Within hybrid DFT (HSE06), interstitial Pd in zinc-blende BP (F-43m) (remark: a lower state may be missing; less sure for a partly filled d or f shell; this method missed its lab check) is found to have a (0/+) charge transition level above the VBM of 0.17 eV and a donor ionization energy (0/+) of 1.79 eV. Co migration along the coincidence-lattice interface of Cu(111) with Si-terminated 3C-SiC(111) (13:9 heterointerface supercell, azimuthal angle 13.9°, misfit strain of -1.4% and -1.4% accommodated in SiC) was studied in DFT (r2SCAN) (remark: this method missed its lab check; an idealized interface), where its energy of the segregated solute minus that at its most stable site in bulk Cu equals -0.26 eV. Vac_O in ZrSiO₄ (I4₁/amd) (net spin moment: 1 μB for charge +1, 0 μB for charge 0) was studied in hybrid DFT (HSE06) (remark: one charge is never the lowest (negative U); such values missed their lab check), where its PL FWHM (0 K, electron capture, initial charge +1) equals 0.60 eV and its luminescence band width at 0 K for capture of a hole by the defect with charge 0 equals 0.62 eV. Within r²SCAN+rVV10, the reaction Ti* + 4 F* + 2 SiI4(g) → Ti vacancy + TiF2I2(g) + 2 SiFI3(g) at a top Ti atom (originally bonded to 4 O and 2 F) on fluorinated anatase TiO₂(101) surface bearing 10.3 F per nm² (surface area of 1.16 nm² per cell) (remark: this method missed its lab check on which materials etch) is found to have a ΔE_rxn per atom removed (overall reaction) of 3.08 eV. Within r²SCAN ΔSCF, the Liᵢ–Zn_Ga complex in monoclinic Ga₂O₃ (charge 0, on the Ga site with 6 O at 1.94 to 2.07 Å, atom: Zn with 6 O at 1.91 to 2.29 Å and 1 Li at 2.25 Å, part of the defect) (remark: such values missed their lab check, which had only other elements) is found to have a Zn 2p binding energy minus that of zinc substituting for gallium in charge state -1 of 0.82 eV, a Zn 2p BE shift due to initial-state effects, relative to the Zn-on-Ga defect at q = -1 of 0.92 eV and a Zn 2p XPS shift due to final-state effects (referenced to zinc substituting for gallium in the -1 charge state) of -0.10 eV. a free-standing (010) film of 6 cation layers cut from non-polar orthorhombic (Pbcn) ZrO2 (indexed on a 5.0 × 5.6 × 5.2 Å cell, with 1 H2O taken up on each face per 26 Å² cell) was studied in r²SCAN on r²SCAN+rVV10 geometries (remark: not checked against measurements; the Pbcn crystal isn't quite a minimum; it may have no barrier to the lower form; only metastable), where its relative energy (references: bulk monoclinic P21/c and free H₂O, 0 K) equals 283.1 meV per cation. The Zr_Y–Hf_Y complex in cubic Y₂O₃ (charge +1, spin 1/2, on the Y site with 6 O at a mean 2.28 Å and the Y site with 6 O at a mean 2.28 Å, about C1 symmetry, nucleus: Zr with 6 O at 2.11 to 2.26 Å, part of the defect and with the most spin) was studied in DD-PBE0 on HSE06 geometries, where its net spin within the atom's Voronoi cell equals 0.302 electrons. Within transition-state theory with Eckart tunneling on ωB97M-V//ωB97X-D3(BJ), the gas-phase protolysis WO2(NH2)Cl + NH3 → WO2(NH2)2 + HCl (remark: this method missed its lab check on rates) is found to have a log10 of the reaction efficiency k/k_coll at 100 °C in the high-pressure limit of -12.4, a log10 of the reaction efficiency k/k_coll at 200 °C in the high-pressure limit of -10.7, a log10 of the reaction efficiency k/k_coll at 300 °C in the high-pressure limit of -9.6 and a log10 of the reaction efficiency k/k_coll at 400 °C in the high-pressure limit of -8.8. Within r²SCAN molecular dynamics, the recoil ejection of SiI from the surface of Si(100)-(2×1):H surface (one H per dimer atom) after substitution of I for H at 5.1 sites/nm² (SiI recoiling as a unit along the outward normal, bound to the surface by 3 Si–Si bonds, its Si initially 2.35 Å below the uppermost atom, 1.18 nm² supercell at 0 K) (remark: this method missed its lab check on differences between elements' cohesive energies; a weaker kick already tears the group apart; the threshold for a recoil of one of its atoms alone could be quite different) is found to have a threshold recoil energy (at which the Si leaves as Si) of 27.4 eV. Within rev-vdW-DF2//r²SCAN+rVV10, the reaction In(CH3)2* + H* → InCH3* + CH4(g) (elimination from an adsorbed fragment; the group's CH3 leaves with the other site's H) at two bonded surface atoms (Ga-H and N-In(CH3)2) on otherwise clean (10-10)-oriented GaN surface (A = 1.32 nm² per surface cell) (remark: not checked against measurements; the surface rearranged as it relaxed) is found to have an energy change of reaction, final state = separated products of 0.32 eV, a ΔE_r to the adsorbed product state, prior to desorption of 0.11 eV and an energy of desorption of the gaseous product of 0.21 eV. An In atom (bonded to 5 O; to 6 O without the defect; 2.34 Å from the defect) at an O vacancy (charge +2; the missing O was bonded to 4 In; nearest metals In at 2.3 Å, In at 2.5 Å, In at 2.5 Å, In at 2.7 Å and In at 3.7 Å) in amorphous In2O3 was studied in DFT (r2SCAN) (remark: not checked against measurements; a learned potential made the glass; without the cell's charged background, about 0.2 eV higher per unit of positive charge; with the core hole its sign may differ), where its initial-state chemical shift of the In 1s binding energy from its mean in the defect-free film equals 0.03 eV and its initial-state chemical shift of the In 1s XPS binding energy from the same atom's defect-free value equals -0.09 eV. Within r²SCAN+rVV10//rev-vdW-DF2, atomic H adsorbed on Al-terminated RuAl(100) precovered with 3.1 (Cp) per nm² (in-plane cell area 1.61 nm²) (remark: the same calculation in rev-vdW-DF2 missed its lab check on clean surfaces) is found to have a formation energy E_f with respect to gaseous H₂ of -0.24 eV. the splitting of surface-bound SiFI₂ into surface-bound SiFI and one iodine adatom on the nickel/silicon-terminated (010) face of NiSi (b the shortest axis, c the longest) was studied in rev-vdW-DF2 (remark: this method missed its lab check), where its E_a from the adsorbed reactant equals 0.09 eV. The reaction HCl(g) → HCl(surface, split or whole) on hydroxylated MgO(111) with 13.1 bridging OH/nm², plus 6.6 adsorbed HCl/nm² (surface area of 0.92 nm² per cell) was studied in rev-vdW-DF2//r²SCAN+rVV10 (remark: not checked against measurements; a rebuilt layer, which a real surface needn't reach), where its average reaction energy from zero to this coverage equals -0.80 eV and its average reaction energy from 4.4 per nm² to this coverage equals -0.84 eV. Within HSE06 ΔSCF on r²SCAN+rVV10 geometries, a Cl atom (in C6H18Cl2GeSbSi2; bonded to Ge; accepting an H bond from O; one of 2 alike) of the adsorbed product of the step O-GeCl3* + Sb(SiMe3)3 → O-GeCl2(Sb(SiMe3)2)* + SiMe3Cl (earlier: GeCl4 binds at O-H and loses Cl as HCl) on low-cristobalite SiO₂ (101) facet terminated by single silanols at 4.9/nm² (adsorbed at a surface density of 0.61 × 10¹⁴ per cm²) (remark: not checked against measurements; the product may have lower forms; less sure, as electrons probably drifted into a level that the hole pulls down) is found to have a Cl 2p3/2 XPS chemical shift referenced to the Cl atom bonded to Ge in the free GeCl₄ molecule of -1.39 eV. B on Ga's site next to Ga on As's site in zinc-blende GaAs (F-43m) (charge -1, spin 1/2, about Cs symmetry, nucleus: Ga with 4 As at 2.46 to 2.47 Å, 6.21 Å from the atom with the most spin, mean of 2 alike) was studied in PBEsol on HSE06 geometries (remark: the isotropic part lacks core polarization), where its gallium-69 contact hyperfine constant equals 49.4 MHz and its b(⁶⁹Ga) (axial hf term, A∥ = a + 2b) equals 6.71 MHz. Within DFT (r2SCAN), the Vac_Cu–Zn_Cu complex in Cu₂O (Pn-3m) (lowest-energy structure taken separately for each charge) (remark: not checked against measurements) is found to have a minimum principal component of the elastic dipole tensor for q = 0 (positive = expansive) of -18.6 eV, a second-largest principal component of the elastic dipole tensor for charge state 0 (positive if the defect expands the lattice) of -14.6 eV and a maximum eigenvalue of the elastic dipole tensor P_ij for q = 0 (positive = expansive) of -14.2 eV. Ta(NMe2)5 adsorbed on bare β-Si3N4(0001) (coverage 0.67 per nm², reacted: split into TaC8H23N4 (on N and Si), H (on N) and C2H6N (on Si), 1 Ta-N and 1 C-H bonds opened) was studied in r²SCAN+rVV10 (remark: not checked against measurements; the surface is metastable, as it has a lower form; other products may be lower), where its reactive adsorption energy from the gas (negative if exothermic) equals -5.74 eV. Within PBEsol on r²SCAN geometries, substitutional Sn on the W site in amorphous WSi₂ (averaged over the different sites) (remark: not checked against measurements; a learned potential made the glass; some hops differ from the host atom's; only 2 sites gave a value; sites were chosen for an easy hop of the host's atom) is found to have a dopant–vacancy pair binding energy, adjacent W vacancy, positive if attractive of 0.48 eV and an activation energy offset from tungsten self-diffusion by vacancy hopping (migration energy difference minus vacancy binding energy) of -1.93 eV. Within HSE06+D3(BJ), the hydrogen interstitial (H_i) in the vicinity of the monolayer WSe₂/a-HfO₂ interface (0.3 Å from interface 2 on the monolayer WSe₂ side, q = +1: bonded to 1 O, q = -1: bonded to 1 Se) (remark: one site in one model; the defect moves or rebonds away from this site; its depth differs with its charge) is found to have a net magnetic moment (spin only) in charge state +1 of 0.00 μ_B, a minimum bond length at the H atom (H–O bond), charge state +1 of 0.962 Å and an IAO charge of the H atom, charge state +1 of 0.39 e. Hf on La's site next to interstitial O in hexagonal La2O3 (P-3m1) (charge 0, spin 1/2, about Cs symmetry, nucleus: La with 7 O at 2.28 to 2.78 Å, 5.49 Å from the atom with the most spin) was studied in hybrid DFT (HSE06) (remark: this charge is never the stable one; the isotropic part lacks core polarization), where its isotropic hyperfine constant a_iso of ¹³⁹La equals 3.94 MHz and its anisotropic HF constant b of ¹³⁹La (defined by A∥ = a + 2b) equals 0.59 MHz. the reaction RhCl(PF₃)₂* + Si* → Rh(PF₃)₂* + SiCl* on the Rh(211) surface was studied in harmonic transition-state theory on rev-vdW-DF2 (remark: this method missed its lab check on barriers; a bond is so stretched that an adsorbate may be little more than its pieces; a lower path, on which other bonds change too, may exist; the barrier may be far too high, as the path may not begin at the reactant's lowest pose), where its log₁₀(k_1/s⁻¹), forward step, per site with θ = 1 for each adsorbed reactant, T = 200 °C equals -4.5, its log₁₀(k_1/s⁻¹), forward step, per site with θ = 1 for each adsorbed reactant, T = 300 °C equals -1.5 and its log₁₀(k_1/s⁻¹), forward step, per site with θ = 1 for each adsorbed reactant, T = 400 °C equals 0.6. Within r²SCAN on HSE06 geometries, the Vac_O–Vac_O complex in theta-Al₂O₃ (charge -1, spin 1/2, on the O site with 3 Al at a mean 1.83 Å and the O site with 3 Al at a mean 1.79 Å, about C1 symmetry, nucleus: Al with 3 O at 1.81 to 1.91 Å, 2.93 Å from the atom with the most spin) (remark: the isotropic part lacks core polarization) is found to have an a_iso(²⁷Al) of 31.7 MHz and a ²⁷Al dipolar hyperfine coupling b (A_∥ = a_iso + 2b) of 16.0 MHz. Within PBE0-D3(BJ)/SMD//B3LYP-D4, the reaction of the HF₂⁻ anion with Ge(OH)–OGeOH (model compound for GeO) that cleaves the Ge–O linkage in water (with 3 extra explicit water molecules and 1 M etchant, via an associative route) (remark: this method missed its lab check; the change with temperature is unreliable) is found to have a log10 k (Eyring, per bond, k in s⁻¹, 80 °C, 1 M etchant) of 4.8. Within PBEsol ΔSCF on r²SCAN geometries, the Mg_C–Be_C complex in cubic diamond (C) (charge -2, atom: C with 3 C at 1.51 to 1.55 Å, 1 Be at 1.61 Å and 1 Mg at 2.25 Å, 1.6 Å from the defect) (remark: such values missed their lab check; one k-point can split like atoms by about 0.3 eV) is found to have a binding-energy shift of the C 1s photoemission peak from its position in the defect-free material of -2.98 eV. 4H-SiC (P63mc) with Bi on 1.56% of the C sites (7.6×10²⁰ cm⁻³) (periodic array of neutral dopants, site beside 4 Si (hexagonal), at the undoped r2SCAN lattice, site symmetry 3m, no spin-orbit coupling) was studied in HSE06 on r²SCAN geometries (remark: not checked against measurements; another form is close in energy, and other methods may prefer it; one dopant per cell can't show mixed charge states), where its number of free electrons donated by each dopant atom equals 1. Within r²SCAN ΔSCF, an In atom (neighbours O at 2.07, 2.10, 2.14, 2.25 and 2.31 Å; nearest metal Ga at 3.28 Å; 3.21 Å from the defect) at an O vacancy (charge +2; the missing O was bonded to 3 In; nearest metals In at 2.7 Å, In at 2.7 Å, Ga at 2.8 Å, In at 2.9 Å and In at 3.2 Å) in indium gallium oxide (amorphous, 1 In per 1 Ga) (remark: not checked against measurements; a learned potential made the glass; without the cell's charged background, about 0.2 eV higher per unit of positive charge) is found to have an In 3d XPS binding energy shift vs. the mean over In atoms in the defect-free film of 0.68 eV. Within r²SCAN on r²SCAN+rVV10 geometries, an F atom (bonded to Si, and to Hf of the surface) of intact adsorbed SiF4 on aminated monoclinic HfO2(001), with 3.8 bridging NH2 and 3.8 bridging OH per nm² (coverage 0.95 per nm²) (remark: the surface is metastable, as it has a lower form) is found to have a Q_Bader of F (ground state) of -0.83 e, a Bader atomic charge q(F) in the core-hole final state, hole charge counted of -0.04 e and a Bader electron gain ΔN of the adsorbate in response to core ionization (overestimates the transferred charge) of 0.17. Within RPBE, Ge grain-boundary diffusion in fcc Ir along the Σ5 (210)[001] symmetric tilt boundary (remark: the same calculation in r2SCAN missed its lab check) is found to have an activation energy for diffusion along [001] (including any defect formation energy) of 2.16 eV, an activation energy for diffusion along [1-20] (including any defect formation energy) of 2.85 eV, an activation energy difference relative to bulk diffusion, along the easiest direction of -1.14 eV and a Q_gb − Q_v + E_seg (minimum over directions, E_seg < 0 for segregation) of -2.29 eV. A Zn atom (neighbours O at 1.96, 2.02 and 2.03 Å; H at 1.61 Å; nearest metal Zn at 2.65 Å; 1.61 Å from the defect) at an O vacancy with one H 2.1 Å away (charge -1; as H on metal; the missing O was bonded to 2 In, 1 Ga and 1 Zn; the metals nearest to the vacant site are In at 1.3 Å, In at 2.1 Å, Ga at 2.3 Å, Zn at 2.7 Å and Ga at 3.4 Å) in InGaZnO₄ (amorphous, quench rate = 3 K/ps) was studied in HSE06 on r²SCAN geometries (remark: such values missed their lab check; a learned potential made the glass; metals trap two of the electrons, and in HSE06 such forms are almost never as stable as charge +1), where its QCC C_Q for Zn-67 equals -14.9 MHz and its EFG tensor asymmetry equals 0.22. Within PBEsol ΔSCF on HSE06 geometries, a Si atom (bonded to 3 Si at 2.35 Å and 1 Ge at 2.39 Å; 2.4 Å from the defect's centre; 7.6 Å into the Si0.75Ge0.25 from the other interface) at interstitial H (charge -1; 7.8 Å into the Si0.75Ge0.25 from the interface) in a stack of coherent epitaxial Si₀.₇₅Ge₀.₂₅ film on Si(001) (remark: atoms' shifts narrowly missed their lab check; one small model of the interface; the frozen core made Si's shifts 12% too large in test molecules) is found to have a Si 2p core-level shift relative to the same atom in the defect-free structure of -0.28 eV, an initial-state component of the Si 2p CLS vs. the same atom in the defect-free cell of -0.28 eV and a final-state (screening) contribution to the Si 2p binding energy shift relative to the same atom in the defect-free structure of 0.00 eV. Within DFT (r2SCAN), Zr grain-boundary diffusion in fcc Al along the Σ5 (210)[001] symmetric tilt boundary (remark: this method missed its lab check) is found to have a migration barrier of the Zr_Al–V_Al complex in the [001] direction of 1.13 eV, a migration barrier of the Zr_Al–V_Al complex in the [1-20] direction of 1.36 eV and a diffusion barrier of the Zr interstitial or interstitialcy along [001] of 1.50 eV.